Computed values

a-InGaZnO$_4$ (low density, 5.24 g/cc), O atom (bonded to 3 In and 1 Ga; to 2 In and 1 Ga without the defect; 3.19 Å from the defect) at an O vacancy holding one H (charge +1; as H on metal; the missing O was bonded to 1 In, 1 Ga and 1 Zn; nearest metals Zn at 1.8 Å, In at 2.0 Å, Ga at 2.8 Å, Zn at 3.0 Å and Zn at 3.3 Å) / LAK on r²SCAN geometries (remark: such values missed their lab check; a learned potential made the glass; the structure isn't a minimum in HSE06) / quadrupole coupling C_Q of ¹⁷O: 2.36 MHz
amorphous In-Ga-O with In:Ga = 1:2, O atom (bonded to 1 In and 2 Ga; to 2 In and 1 Ga without the defect; 2.08 Å from the defect) at an O vacancy holding one H (charge +1; as H on metal; the missing O was bonded to 2 In and 2 Ga; nearest metals Ga at 1.8 Å, Ga at 2.2 Å, In at 2.3 Å, In at 2.7 Å and Ga at 3.5 Å) / HSE06 on r²SCAN geometries (remark: such values missed their lab check; a learned potential made the glass; includes a lasting rearrangement of the glass) / quadrupole coupling C_Q of ¹⁷O: 4.48 MHz
amorphous In-Ga-Zn oxide (In:Ga:Zn = 10:1:1), O atom (bonded to 3 In; 3.59 Å from the defect) at an O vacancy (charge +2; the missing O was bonded to 3 In and 1 Zn; nearest metals Zn at 2.1 Å, In at 2.2 Å, In at 2.3 Å, In at 2.3 Å and Ga at 3.4 Å) / HSE06 on r²SCAN geometries (remark: such values missed their lab check; a learned potential made the glass) / quadrupole coupling C_Q of ¹⁷O: 5.02 MHz
amorphous In-Ga-Zn-O (In:Ga:Zn = 1:3:2), O atom (bonded to 1 In, 2 Ga and 1 Zn; to 1 In, 1 Ga and 2 Zn without the defect; 3.84 Å from the defect) at interstitial H (charge -1; as H on metal; nearest metals Ga at 1.6 Å, Ga at 2.4 Å, Zn at 2.4 Å, Ga at 2.8 Å and Zn at 2.9 Å) / r2SCAN (remark: such values missed their lab check; a learned potential made the glass; usually not the lowest form at this charge; includes a lasting rearrangement of the glass) / quadrupole coupling C_Q of ¹⁷O: -1.70 MHz / field-gradient asymmetry η: 0.41
amorphous In-Zn-O with In:Zn = 1:2, O atom (bonded to 3 In and 1 Zn; 3.10 Å from the defect) at an O vacancy (charge 0; the missing O was bonded to 4 In; nearest metals In at 1.7 Å, In at 1.8 Å, In at 2.5 Å, Zn at 2.9 Å and In at 2.9 Å) / HSE06 on r²SCAN geometries (remark: such values missed their lab check; a learned potential made the glass; includes a lasting rearrangement of the glass) / quadrupole coupling C_Q of ¹⁷O: -2.21 MHz
amorphous In-Ga-O with In:Ga = 1:1, O atom (bonded to 3 In and 1 Ga; 2.85 Å from the defect) at interstitial H (charge -1; as H on metal; nearest metals Ga at 1.7 Å, In at 2.0 Å, Ga at 3.3 Å, In at 3.3 Å and In at 3.4 Å) / LAK on r²SCAN geometries (remark: such values missed their lab check; a learned potential made the glass; usually not the lowest form at this charge) / quadrupole coupling C_Q of ¹⁷O: 2.20 MHz
amorphous In-Zn-O with In:Zn = 1:3, O atom (bonded to 1 In and 2 Zn; 3.77 Å from the defect) at an O vacancy (charge 0; the missing O was bonded to 2 In and 2 Zn; nearest metals Zn at 1.5 Å, In at 1.9 Å, In at 2.4 Å, Zn at 2.6 Å and Zn at 3.0 Å) / HSE06 on r²SCAN geometries (remark: such values missed their lab check; a learned potential made the glass; it may ionize in a larger cell; includes a lasting rearrangement of the glass) / quadrupole coupling C_Q of ¹⁷O: 3.73 MHz
amorphous In-Ga-Zn-O (In:Ga:Zn = 5:1:3), O atom (bonded to 3 In; 3.58 Å from the defect) at interstitial H (charge -1; as a hydroxyl; nearest metals Zn at 2.7 Å, In at 2.8 Å, In at 2.8 Å, In at 2.8 Å and Zn at 2.9 Å) / LAK on r²SCAN geometries (remark: such values missed their lab check; a learned potential made the glass; it may ionize in a larger cell; metals trap two of the electrons, and in HSE06 such forms are almost never as stable as charge +1; includes a lasting rearrangement of the glass) / quadrupole coupling C_Q of ¹⁷O: 4.31 MHz